When the reaction Ru(tmm)(CO)3 → Ru(tmm)(CO)2* + CO (Ru(tmm)(CO)3 = tricarbonyl(trimethylenemethane)ruthenium) on Cl-terminated monoclinic HfO2(-111) (2.3 terminal and 6.9 bridging Cl nm⁻²) (1.31 nm² supercell, gas pressure 10 Pa) is calculated with transition-state theory on r2SCAN+rVV10 (remark: not checked against measurements; includes the strain of a crowded layer), the Arrhenius-form activation energy for release of the gaseous product from the surface at 250 °C is 0.11 eV, the log10 of the prefactor of desorption of the gaseous product in s⁻¹ at 250 °C is 13.9 and the log10 of the first-order rate constant for desorption of the gaseous product in s⁻¹ at 250 °C is 12.8.